PET-OMat-S (machine-learned potential) predicts that the Ru-Pt compound RuPt (I4₁/amd) has a cell volume per atom of 14.6 Å^3/atom.
PET-MAD-S 1.6 (machine-learned potential) gives HgZn₂S₂Te (Imm2) a cell volume per atom of 24.4 Å^3/atom.
rVV10 gives CaSnBr₄ (calcium tin bromide) (C2/m) an effective mass of electrons of 0.54 mₑ.
BEEF-vdW gives ZnSi (zinc silicide) (R-3m) (at the lattice parameters of ZnAl) a product of resistivity and electron mean free path along the c direction of 5.720 10⁻¹⁶ Ω m².
HSE predicts that BeCdSSe (R3m) has a cell volume per atom of 21.0 Å^3/atom.
HISS gives the Zn-Pd-In compound ZnPd₂In (Fm-3m) a calculated band gap of 0.00 eV.
ωB97X gives ordered In₀.₅Ga₀.₂₅Al₀.₂₅P (Pmm2) (at the lattice parameters of In₂GaAlAs₄) a calculated band gap of 5.61 eV. Experimentally, unstrained In0.5Ga0.25Al0.25P (alloy, F-43m) has a band gap of 2.25 eV (disordered alloy, at direct-indirect crossover composition).
GGA-PBEsol gives ScRhAu2 (P4/mmm) an electron-phonon resistivity at 300 K of 17.3 μΩ cm.
HSE gives In₄NPAs₂ (R3m) a cell volume per atom of 24.3 Å^3/atom.
GGA-PBEsol gives Ta₂GeC (P6₃/mmc) a DOS within ~0.2 eV of EF of 0.308 states/eV per atom, a VRH shear modulus G of 110.5 GPa, a Hill-averaged Young's modulus of 285.1 GPa, a C11 of 325.4 GPa, a C12 of 153.4 GPa and a C13 of 189.5 GPa.
r2SCAN+D3(BJ) predicts that V4C2As3P (Pm) has a ΔHf of -0.43 eV atom⁻¹.
GGA-PBEsol gives Sc₃AlSi₂ (scandium aluminum silicide) (Immm) a DOS within ~0.2 eV of EF of 0.587 states/eV per atom, a VRH shear modulus G of 65.06 GPa, a Hill-averaged Young's modulus of 159.7 GPa, a VRH Poisson's ratio of 0.227, a longitudinal wave speed cL in a polycrystal of 7.482 km s⁻¹ and a transverse acoustic velocity vT in polycrystalline form of 4.444 km s⁻¹.
r²SCAN gives the Mo-Pt-Ni compound MoPtNi₂ (I-4m2) an electron-phonon resistivity at 300 K of 23.3 μΩ cm.
MACE-MPA-0 (machine-learned potential) gives MoW₂H₃ (molybdenum tungsten hydride) (Cmcm) a ΔHf of 0.06 eV atom⁻¹.
GGA-PBEsol gives Co2ZrGe2 (I4/mmm) a cell volume per atom of 14.2 Å^3/atom.
r²SCAN gives NaSr₂InI₅Br (P1) a static k value of 8.6.